formula  case  functional  remark  result
substrate-free single-layer h-BN  one impact of a neutral 15 eV Ar atom, incident along the normal, aimed at a point 0.1 Å from the middle of the widest gap between the top atoms, on a line that passes 1.35 Å from N at the top and 1.38 Å from B at the top, slab at 0 K, at the moment of the greatest force on the projectile  r2SCAN molecular dynamics  one trajectory, not a mean  projectile force F_proj 18.7 eV/Å; internuclear distance between the projectile and the closest B atom 2.02 Å; vertical distance of the projectile below the host's top atom (negative above it) -1.32 Å; projectile kinetic energy E_k 3.98 eV
pristine MgO(100)  one impact of a neutral 25 eV Ar atom, incident along the normal, on a line that passes 0.62 Å from O at the top and 1.48 Å from Mg at the top, slab at 0 K, at the moment of the greatest force on the projectile  r2SCAN molecular dynamics  one trajectory, not a mean  projectile force F_proj 22.0 eV/Å; internuclear distance between the projectile and the closest O atom 1.69 Å; vertical distance of the projectile below the host's top atom (negative above it) -1.19 Å
Si₀.₅Ge₀.₅(100)-(2×1):Cl surface with one Cl bonded to each dimer atom  one impact of a neutral 25 eV Kr atom, incident along the normal, aimed at a point 0.1 Å from the highest Si atom, on a line that passes 0.64 Å from Cl 1.9 Å above the top and 0.10 Å from Si at the top, slab at 0 K, at the moment of the greatest force on the projectile  r2SCAN molecular dynamics  one trajectory, not a mean  projectile force F_proj 21.9 eV/Å; internuclear distance between the projectile and the closest Cl atom 1.90 Å; vertical distance of the projectile below the host's top atom (negative above it) -3.37 Å; projectile kinetic energy E_k 12.48 eV
fluorinated (1̄11) facet of m-HfO₂ carrying 18.3 F per nm²  one impact of a neutral 50 eV Xe atom, incident along the normal, on a line that passes 1.14 Å from F 1.0 Å above the top and 1.30 Å from Hf 0.5 Å below the top, slab at 0 K, at the moment of the greatest force on the projectile  r2SCAN molecular dynamics  one trajectory, not a mean  projectile force F_proj 39.9 eV/Å; internuclear distance between the projectile and the closest Hf atom 1.97 Å; vertical distance of the projectile below the host's top atom (negative above it) -0.72 Å; projectile kinetic energy E_k 16.30 eV